DFT results

Zr on the Al site (ZrAl) in α-Al₂O₃ (charge state +1) was studied in r2SCAN (remark: such values missed their lab check, which had only other elements), where its initial-state Al 2p binding-energy shift from the perfect crystal (mean over 4 atoms 2.9 Å from the defect's centre) equals 0.51 eV and its initial-state Al 2p binding-energy shift from the perfect crystal (mean over 2 atoms 3.2 Å from the defect's centre) equals 0.39 eV. Within transition-state theory on r2SCAN+rVV10, the reaction Si-H* + SiMe3(NMe2) → Si-SiMe3* + HNMe2 (SiMe3(NMe2) = (dimethylamino)trimethylsilane) on Si(100)-(2×1), with one H on each dimer atom (1.18 nm² cell, gas at 10 Pa) (remark: this method missed its lab check on sticking probabilities) is found to have a log10 of the net rate per site in s⁻¹, ignoring competing reactions (150 °C) of -13.6, a log10 of the net rate per site in s⁻¹, ignoring competing reactions (250 °C) of -11.4, a log10 of the net rate per site in s⁻¹, ignoring competing reactions (350 °C) of -9.8 and a log10 of the net rate per site in s⁻¹, ignoring competing reactions (450 °C) of -8.7. A surface Zn atom (bonded to 4 O; 1.6 Å below the adsorbate-free surface's top heavy atom) beside the adsorbed product of the step Ta(NMe2)5 → Ta(NMe2)4* + NMe2* on bare amorphous InGaZnO4 (coverage 0.86 per nm²) was studied in HSE06 ΔSCF on r2SCAN+rVV10 geometries (remark: its lab check passed, but had no case like this; one small patch, and a learned potential made the glass; the product may have lower forms), where its core-level Zn 2p3/2 binding-energy shift (relative to the substrate's own line) equals -0.10 eV. Within r2SCAN+rVV10 with PBEsol's Born charges and ε∞, perovskite-structured BaSnO₃ ((110) film at -2% biaxial strain, space group Cmmm, pseudocubic axes a ≤ b, single domain at 0 K and fixed strain) (remark: not checked against measurements; functionals give different space groups) is found to have a permittivity between fields of ±1 MV/cm (normal to the film) of 18.9, a polarization induced by 1 MV/cm (normal to the film) of 1.59 μC/cm² and an energy density stored at 1 MV/cm (normal to the film) of 0.79 J/cm³.